cubic OsAl (space group Pm-3m), I bound to the Os vacancy, I next to 8 Al and 6 Os by r²SCAN (remark: not checked against measurements; the lowest interstitial has a host atom off its site, which may take a high barrier to reach; the small cell strains the interstitial, raising its energy) -> interstitial I–vacancy binding energy without zero-point correction (positive = attractive) 7.46 eV, interstitial I–vacancy binding energy including zero-point energy (positive = attractive) 7.47 eV
reaction [In(C2HO4)(H2O)5]²⁺ ⇌ [In(C2O4)(H2O)4]⁺ + H2O + H⁺ in aqueous solution, ligand, in any protonation state: oxalate by ωB97M-V/C-PCM//B3LYP-D4 with no outer waters and a literature proton hydration energy (remark: the same calculation in ωB97M-V/SMD missed its lab check) -> pKa (25 °C) -9.2
monoclinic YAl3N4 (space group Cm), Pd_Y defect, an ordered alloy by DD-RSH-CAM -> emission linewidth at 300 K for hole capture by the -1 charge state 0.48 eV
reaction Cu(hfac)(vtms)* → Cu(CF3C(O)CC(CF3)O)(vtms)* + H* on Al-terminated θ-CuAl2(001) precovered with 1.6 CH3CH(CH2)CH3 per nm², 1.83 nm² cell, hfac: hexafluoroacetylacetonate, vtms: vinyltrimethylsilane, SiC5H12 by harmonic transition-state theory on RPBE//rev-vdW-DF2 (remark: the layer has a lower arrangement that the search missed; may be too fast, as any rise to the separated fragments isn't counted) -> log10 k_fwd (s⁻¹) at 200 °C -13.2, log10 k_fwd (s⁻¹) at 300 °C -8.5, log10 k_fwd (s⁻¹) at 400 °C -5.2, decadic logarithm of the reactive sticking coefficient at 300 °C in the absence of blocking by the layer -19.5
near-interface Si dangling bond (back bonds: 2 N, 1 O) in Si2N2O on Si(001), 3.4 Å into the amorphous Si2N2O from interface 2, total charge 0, reaction: Si• + HF → Si-F + H by HISS (remark: one path at one site in one model; the released atom ends up bonded, not free; an end point may not be fully relaxed; not checked against measurements) -> energy of the reaction-path end point relative to the neutral dangling bond and HF at infinite separation -0.92 eV
decomposition of adsorbed CCHCC(O)CH2CH2CC to adsorbed CCCH2CH2CO and adsorbed CCHC on the Ir(100) surface by harmonic transition-state theory on r²SCAN+rVV10//rev-vdW-DF2 (remark: the same calculation in rev-vdW-DF2 missed its lab check on barriers) -> log10 k_fwd (s⁻¹) at 200 °C 2.7, log10 k_fwd (s⁻¹) at 300 °C 4.6, log10 k_fwd (s⁻¹) at 400 °C 6.0, log10 of the site-normalized backward rate constant in s⁻¹ at unit coverages, 300 °C 5.0
a-SiOₓ (x = 1.5, Si44O66 model), reaction Si-O + NH3 → Si-NH2 + H-O of one molecule with one Si-O bond, at one 1.63 Å bond picked for a low transition state, with the attacked Si bonded to 3 O and 1 Si, and the leaving O to 2 Si at an angle of 157° to the bond by r²SCAN+rVV10 (remark: not checked against measurements; the glass is a bond-switching model) -> pre-reaction complex (PRC) formation energy from the free gas molecule and the empty glass host -0.40 eV
zinc on the hafnium site near the interface of a-HfO2 on a-InGaZnO4, 0.5 Å into the amorphous HfO2 from interface 2, at a site bonded to 8 O by HISS (remark: one site in one model; shallow levels aren't counted; includes a wider rearrangement of the stack) -> stable charge state q at EF = EV (amorphous InGaZnO4) 2 e, stable defect charge for the Fermi level at the bottom of the conduction band of amorphous InGaZnO4 -2 e
cubic ordered Mg0.75Cd0.25Te (space group P-43m), Ca_Mg defect, an ordered alloy, with the pure elements as reservoirs by r²SCAN+rVV10 with HSE06 band edges (remark: not checked against measurements) -> defect formation energy at mid-gap -0.89 eV, thermodynamically stable charge state at EF = E_VBM + Eg/2 0.00 e
tetragonal silica (space group P41212), α-cristobalite structure, in tension along [100], other stresses relaxed by RPBE -> tensile Cauchy stress σ at a strain of 20% 24.8 GPa, tensile Cauchy stress σ at a strain of 22.5% 28.3 GPa, tensile Cauchy stress σ at a strain of 25% 31.7 GPa, tensile Cauchy stress σ at a strain of 27.5% 35.0 GPa, tensile Cauchy stress σ at a strain of 30% 37.9 GPa, tensile Cauchy stress σ at a strain of 32.5% 40.5 GPa
short-circuited capacitor of (001)-oriented monoclinic HfO2 (space group P21/c) with (110)-oriented rhodium electrodes, 8 cation planes thick, clamped to the polar phase's lattice, twofold axis a along the polar phase's long axis, fcc Rh strained to fit the film, abrupt single-domain model by r²SCAN+rVV10 (remark: not checked against measurements) -> algebraically smaller principal strain of the electrode made commensurate with the film (compression negative) -2.7 %, max. principal electrode strain for lattice matching to the film (tensile > 0) -1.0 %
the gas-phase dissociative ionization e⁻ + CrCp(NH2) → Cr(NH2)⁺ + Cp + 2 e⁻ by ωB97M-V//ωB97X-D3(BJ) (remark: not checked against measurements) -> Eth (thermochemical, 0 K) 10.43 eV
amorphous 3:2:1 indium-gallium-zinc oxide, Zn atom (bonded to 4 O; 3.75 Å from the defect) at an O vacancy (charge +2; the missing O was bonded to 1 In, 1 Ga and 1 Zn; nearest metals Ga at 2.1 Å, Zn at 2.1 Å, In at 2.2 Å, Ga at 3.1 Å and Ga at 3.3 Å) by HSE06 on r²SCAN geometries (remark: such values missed their lab check; a learned potential made the glass) -> C_Q(⁶⁷Zn) -17.5 MHz
zinc-blende indium phosphide (space group F-43m), Ga_P defect, charge -1, spin 1/2, about C1 symmetry, nucleus: Ga with 4 In at 2.52 to 2.68 Å, part of the defect and with the most spin by PBEsol on HSE06 geometries -> net unpaired spin inside the atomic Voronoi polyhedron 0.255 electrons
β-Si3N4 (0001) slab with 6.0 surface NH2 and 6.0 surface NH per square nanometer, etch step (*N)2SiF2 + H(g) → (*N)SiF2• + *NH (H• breaking the Si-N back bond, from the N side; once the site has reacted with 1 HF; the site also has a dative bond to *NH2), 1.50 nm² cell by rev-vdW-DF2//r²SCAN+rVV10 (remark: not checked against measurements) -> energy of adsorption before the reaction step (negative if bound) -0.24 eV
clean (001)-oriented monoclinic HfO2 surface, Si atom (in C6H15O3Si; bonded to 3 O, and to O of the surface) of reacted Si(OEt)4 (split into C6H15O3Si (on Hf and O) and C2H5O (on Hf)), coverage 0.95 per nm² by PBEsol ΔSCF on r²SCAN+rVV10 geometries (remark: its lab check passed, but had no case like this; the surface is metastable, as it has a lower form; other products may be lower) -> Si 2p3/2 BE (vs. E_vac of the adsorbate-free surface, one-point calibration to experiment) 108.63 eV